Computed values

Q: What does r²SCAN molecular dynamics give for the recoil ejection of AlF from the surface of initially clean Al(111) with 14.5 F atoms added per nm² (kick along the outward normal to the group AlF as a whole, which has 1 Al-Al and 4 Al-F bonds to the surface and whose Al lies 1.46 Å below the highest atom, 0.83 nm² cell at 0 K) (remark: this method missed its lab check on differences between elements' cohesive energies; may be off, as the trajectory didn't conserve energy well; the threshold for a recoil of one of its atoms alone could be quite different)?
A: The threshold recoil energy (at which the Al leaves as AlF2) is 8.10 eV.

Q: What does DFT (PBEsol) give for the band of the bend of OH bonded to Si (mixed with the antisymmetric Si-O stretch of OH bonded to Si; the 3rd highest in wavenumber of 3 such; one mode per cell) at the reacting site before the step O-H* + (O)2Hf(C5H5)(NMe2)* → (O)3Hf(C5H5)* + HNMe2 (earlier: HfCp(NMe2)3 binds at O-H and loses NMe2 as HNMe2, then the grafted group loses NMe2 as HNMe2 to another O-H) on amorphous SiO2 surface with 4.1 OH groups per nm² (1.5 nm² cell) (remark: not checked against measurements; one small patch, and a learned potential made the glass)?
A: The infrared intensity (per cell, field normal to the surface) is 23 km/mol.

Q: What does LAK on r²SCAN geometries give for an O atom (bonded to 3 In and 1 Zn at 2.06 to 2.25 Å) in amorphous InZnO_x (In/Zn = 5/1) (defect-free, quenched sample 5) (remark: such values missed their lab check; a learned potential made the glass)?
A: The quadrupole coupling C_Q of ¹⁷O is -3.43 MHz.

Q: What does r2SCAN meta-GGA give for an O atom (bonded to 1 In and 3 Ga; to 3 Ga without the defect; 2.55 Å from the defect) at an O vacancy holding two H (charge 0; as two H on metals; the missing O was bonded to 1 In and 2 Ga; nearest metals Ga at 2.0 Å, In at 2.0 Å, Ga at 2.4 Å, Ga at 3.0 Å and Ga at 3.2 Å) in amorphous InGaO_x (In/Ga = 1/5) (remark: not checked against measurements; a learned potential made the glass; with the core hole its sign may differ)?
A: The initial-state O 1s binding-energy shift (relative to its element's mean in the defect-free film) is 0.12 eV and the initial-state O 1s binding-energy shift (relative to the same atom without the defect) is 0.28 eV.

Q: What does B3LYP-D4/C-PCM give for the transition state in the aqueous oxidation of the Si-Si bond of SiH2-Si on an edge of a ten-atom cage cut from silicon and capped with H, as on a (100) face (a cluster model of silicon) by H2SO5 (3 further explicit waters, etchant at 1 mol/L, its parts already together, one-step oxidation; at this point: 2 Si-O bonds form, Si-Si breaks, O-O breaks and 2 H transfers)?
A: The Si-Si distance (bond to the leaving group) is 2.442 Å, the magnitude of the imaginary frequency is 532 cm-1, the Si-O distance (forming bond) is 1.857 Å and the angle between the forming bond and the bond to the leaving group is 73 degrees.

Q: What does RPBE//r²SCAN+rVV10 give for the etch step F2(g) → F (on a further Si and a further Si) + F (on the site's neighbour Si), with the surface's Si-Si parted (the first reaction of F2 near the Si-Si back bond of (*Si)2(*SiH)SiH; biaxially strained by -2%) on Si(100)-(2×1):H with one H per dimer atom (1.14 nm² cell) (remark: not checked against measurements)?
A: The reaction energy (from the separated reactants to the product) is -4.54 eV.

Q: What does HSE06 on r²SCAN geometries give for a Zn atom (bonded to 4 O; 3.39 Å from the defect) at interstitial H (charge -1; as a hydroxyl; nearest metals Zn at 2.5 Å, Zn at 2.5 Å, Zn at 2.6 Å, Zn at 2.6 Å and Zn at 2.9 Å) in amorphous Ga-Zn oxide (Ga:Zn = 1:5) (remark: such values missed their lab check; a learned potential made the glass; it may ionize in a larger cell; metals trap two of the electrons, and in HSE06 such forms are almost never as stable as charge +1; includes a lasting rearrangement of the glass)?
A: The quadrupole coupling C_Q of ⁶⁷Zn is 19.0 MHz.

Q: What does r²SCAN+rVV10 give for a surface Ga atom (bonded to 5 O, and to O of the adsorbate; 1.8 Å below the adsorbate-free surface's top heavy atom) beside the adsorbed product of the step O-GaMe2* + O3 → O-GaMe(OOOMe)* (earlier: GaMe3 binds at O-H and loses Me as CH4) on hydroxylated β-Ga2O3(010) surface with 5.8 terminal and 5.8 bridging OH groups per nm² (coverage 0.73 per nm²) (remark: the product may have lower forms)?
A: The shortest bond length Ga-O is 1.89 Å, the longest bond length Ga-O is 2.11 Å and the bond length Ga-O (to the adsorbate) is 2.10 Å.

Q: What does B3LYP-D4/C-PCM give for Si-Si scission of Si(OH)3-SiH2BH3⁻ by HF2⁻, aqueous phase, B:Si cluster model (3 further explicit waters, etchant at 1 mol/L, associative path) (remark: this method missed its lab check; continuum solvation is poor at so high a charge)?
A: The Gibbs energy rise at 25 °C (between the two points that set ωB97M-V's barrier) is 148.6 kJ/mol.

Task: estimate the binary-encounter-Bethe (BEB) theory on Hartree-Fock orbitals with an ωB97M-V threshold result for gaseous SbCl3(PMe3) (name: trichloro(trimethylphosphine)antimony) (remark: this method missed its lab check).
Answer: peak total electron-impact ionization cross section 25.1 Å²

Task: estimate the RPBE//r²SCAN+rVV10 result for β-Si3N4(10-10) after exchange of 2.3 N/nm² for Br at a Br:N ratio of 3:1, starting from the bare surface (1.32 nm² cell) (remark: a rebuilt layer, which a real surface needn't reach).
Answer: shift of the vacuum level from the unmodified surface (against the potential deep in the slab) -0.01 eV

Task: estimate the HSE06 hybrid DFT result for interstitial Cr in cristobalite-like GeSe2 (space group I-42d) (remark: this charge state isn't settled).
Answer: distance from the Cr atom to its nearest neighbour, Se (charge +2) 2.51 Å, distance from the Cr atom to its nearest neighbour, Se (charge +1) 2.57 Å, distance from the Cr atom to its nearest neighbour, Se (charge 0) 2.51 Å, distance from the Cr atom to its nearest neighbour, Se (charge -1) 2.50 Å, distance from the Cr atom to its nearest neighbour, Se (charge -3) 2.40 Å and distance from the Cr atom to its nearest neighbour, Ge (charge -4) 2.45 Å